Calculated properties

compound & case & theory & remark & distance from the Na atom to its nearest neighbour, As (charge 0) [Å] & displacement of the Na atom from the lattice site (charge 0) [Å] \\
\hline
InAs & sodium substituting for indium (NaIn) & r2SCAN+rVV10 & this charge state isn't settled & 2.71 & 0.78 \\